First-principles data

RbBeI3 [C2/m] by r2SCAN+SOC (remark: doubtful: it includes the strain energy of another functional's geometry) → enthalpy of formation -1.2 eV atom⁻¹
Y4Ag2ZnAl [R-3m] by r2SCAN+SOC (remark: doubtful: it includes the strain energy of another functional's geometry) → enthalpy of formation -0.4 eV atom⁻¹